DFT results

| compound | symmetry | system | method | calculated bandgap [eV] | experiment |
|---|---|---|---|---|---|
| ordered Sn0.5Ge0.5Se1.25S0.75 | - | 2D form | HSE06@PBE | 1.00 | - |
| CrAl5 | P6322 | -0.75% biaxial strain in the (0001) plane | SCAN | 0.00 | - |
| Co3Fe2 | C2/m | - | GGA-PBEsol | 0.00 | - |
| In2GaYN4 | #82 | - | HSE06@PBE | 2.06 | - |
| ordered PbZr0.5Ti0.5O3 | #38 | - | GW (G0W0@PBE) | 2.81 | - |
| Ga2Al2GeO8 | #12 | +1% axial strain along [010] at fixed cross-section | r²SCAN+rVV10 | 3.55 | - |
| ordered Ga0.6Al0.4Sb | #160 | - | PBE0 | 1.29 | Ga0.6Al0.4Sb (alloy, F-43m): band gap = 1.16 eV (300 K, cast ingot, p-type 8.6e17 to 2.8e18 cm-3, optical) |
| ordered Ta0.5Nb0.5VO5 | #6 | (100) plane strained biaxially by +1.2% | HSE06 | 3.06 | - |